Simulation summary

- RbLiNpO3 (space group Cmcm): r²SCAN+U magnetic moment per atom 0.0 Bohr magnetons per atom